Relaxed structures from a DFT study of these cases:
- perovskite BaTiO3 with 3 Y for Ba and 3 Al for Ti in 8 formula units; one quasi-random cell, stress-free
- perovskite YAlO3; stress-free

They can include metastable forms, forms that only their symmetry keeps from distorting, and reference structures, such as a clean host or a free molecule. Many lattices were held, and may come from another functional. Learned potentials proposed many of the starting structures, and made any amorphous part.

A crystal, started in the perovskite structure (3 Al, 5 Ba, 24 O, 5 Ti and 3 Y atoms), loosely relaxed in PBEsol with the lattice free:
40
Lattice="7.7491 -0.0036 0.0043 -0.0036 7.8077 -0.0194 0.0043 -0.0193 7.7409" pbc="T T T"
O 1.863 5.817 -0.012
O 5.892 5.814 -0.012
O 6.004 0.038 1.929
O 1.747 0.05 1.904
Ti 5.816 1.881 1.948
O 3.887 6.164 1.907
Ti 1.932 1.884 1.959
O 7.741 2.283 2.024
Ti 1.936 5.769 1.989
Ti 5.736 5.797 1.978
O 2.304 3.949 2.11
O 5.494 3.924 2.116
O 0.033 5.53 2.221
O 3.879 1.735 2.277
O 2.213 6.047 3.848
O 5.911 2.033 3.88
O 1.813 2.069 3.872
Y 3.925 3.567 3.912
O 5.57 5.98 3.871
Ba 7.742 7.759 3.905
Y 7.681 3.628 4.042
Y 3.932 7.621 4.095
O 3.873 1.936 5.513
O 5.778 3.892 5.547
O 1.981 3.89 5.571
O 7.743 5.704 5.575
O 2.037 0.022 5.732
O 5.701 -0.004 5.717
Al 1.946 1.929 5.764
Al 5.8 1.92 5.776
O 7.747 2.026 5.764
Ti 1.962 5.795 5.75
O 3.892 5.845 5.805
Al 5.802 5.8 5.752
Ba 7.735 -0.015 7.623
Ba 3.88 -0.006 7.714
O 2.002 2.015 7.733
O 5.749 1.987 7.735
Ba 3.896 3.895 7.66
Ba 7.727 3.875 7.689

A crystal, started in the perovskite structure (3 Al, 5 Ba, 24 O, 5 Ti and 3 Y atoms), relaxed in PBEsol with the lattice free:
40
Lattice="7.7708 0.0002 -0.0034 0.0002 7.8014 -0.006 -0.0034 -0.0061 7.744" pbc="T T T"
Ba 3.901 0.001 0.001
O 1.808 0.028 1.818
O 6.021 0.022 1.87
Ti 1.946 1.871 1.941
O 3.939 1.914 1.904
Ti 5.823 1.878 1.934
O 3.928 6.001 1.861
Ti 5.755 5.836 2.009
Ti 1.969 5.767 2.052
O 0.051 2.24 2.233
O 2.238 3.92 2.238
O 0.069 5.576 2.219
O 5.705 3.907 2.279
O 2.239 6.154 3.85
O 2.295 1.743 3.87
O 5.624 1.825 3.889
Y 3.901 3.487 3.941
O 5.668 6.04 3.881
Ba 0.021 7.796 3.906
Y 7.508 3.852 3.977
Y 3.934 7.769 4.275
O 2.06 3.872 5.449
O 5.758 3.891 5.478
O 0.023 2.111 5.568
O 0.01 5.665 5.563
O 2.014 0.011 5.827
O 5.774 -0.003 5.799
Al 1.958 1.942 5.766
O 3.913 1.936 5.77
Al 5.842 1.921 5.796
Ti 2 5.782 5.773
Al 5.818 5.828 5.776
O 3.921 5.89 5.796
Ba 0.004 7.754 7.615
O 5.934 2.023 7.736
O 1.893 2.058 7.731
Ba -0.003 3.888 7.718
Ba 3.925 3.875 7.709
O 1.904 5.723 7.706
O 5.924 5.75 7.726

A crystal, started in the perovskite structure (3 Al, 5 Ba, 24 O, 5 Ti and 3 Y atoms), relaxed in r2SCAN+rVV10 with the lattice free:
40
Lattice="7.7839 -0.0004 -0.0039 -0.0004 7.808 -0.006 -0.0039 -0.0061 7.7542" pbc="T T T"
O 1.826 0.026 1.835
O 6.011 0.02 1.899
O 3.943 1.893 1.934
Ti 5.831 1.886 1.948
O 3.934 6.008 1.885
Ti 1.958 1.877 1.956
Ti 1.973 5.78 2.049
Ti 5.772 5.835 2.012
O 0.049 2.229 2.219
O 2.23 3.924 2.237
O 5.71 3.909 2.246
O 0.068 5.59 2.208
O 2.264 1.766 3.88
O 5.657 1.859 3.898
O 5.677 6.007 3.887
O 2.233 6.133 3.854
Ba 0.017 7.802 3.914
Y 3.913 3.556 3.973
Y 7.571 3.838 4.007
Y 3.943 7.782 4.232
O 2.024 3.872 5.452
O 5.794 3.891 5.508
O 0.023 2.088 5.597
O 0.005 5.687 5.582
O 2.034 0.01 5.821
Al 1.966 1.943 5.774
Al 5.845 1.924 5.799
O 3.917 1.959 5.757
Ti 2 5.797 5.785
Al 5.826 5.828 5.779
O 3.927 5.851 5.778
O 5.763 7.802 5.773
Ba 0 7.771 7.633
Ba 3.911 -0.005 7.748
O 5.927 2.007 7.74
O 1.909 2.05 7.734
Ba 3.934 3.876 7.725
Ba 7.777 3.886 7.727
O 1.915 5.735 7.714
O 5.922 5.769 7.726

A crystal, started in the perovskite structure (3 Al, 5 Ba, 24 O, 5 Ti and 3 Y atoms), relaxed in LDA with the lattice free:
40
Lattice="7.7025 -0.0011 -0.0042 -0.0011 7.7268 -0.0065 -0.0041 -0.0065 7.6761" pbc="T T T"
Ba 3.871 0.003 0
O 1.787 0.018 1.801
O 5.969 0.014 1.858
Ti 1.936 1.864 1.928
O 3.898 1.888 1.892
Ti 5.778 1.87 1.922
O 3.887 5.945 1.854
Ti 1.958 5.728 2.015
Ti 5.722 5.78 1.987
O 0.044 2.22 2.214
O 2.208 3.875 2.22
O 0.056 5.517 2.2
O 5.646 3.862 2.254
O 2.268 1.72 3.837
O 5.613 5.972 3.85
O 2.211 6.092 3.818
Ba 0.02 -0.004 3.876
O 5.567 1.8 3.856
Y 3.871 3.479 3.91
Y 7.478 3.819 3.948
Y 3.906 7.695 4.213
O 2.012 3.831 5.385
O 5.722 3.848 5.433
O 0.021 2.078 5.525
O 0.005 5.622 5.523
Al 1.942 1.923 5.715
O 3.875 1.93 5.718
Al 5.789 1.905 5.743
Ti 1.981 5.736 5.714
O 3.885 5.809 5.741
Al 5.768 5.768 5.724
O 5.711 7.719 5.739
O 2.004 0.006 5.777
Ba 0.002 7.686 7.546
Ba -0.002 3.85 7.649
Ba 3.89 3.838 7.645
O 1.888 5.669 7.648
O 1.877 2.034 7.661
O 5.877 1.999 7.668
O 5.867 5.694 7.661
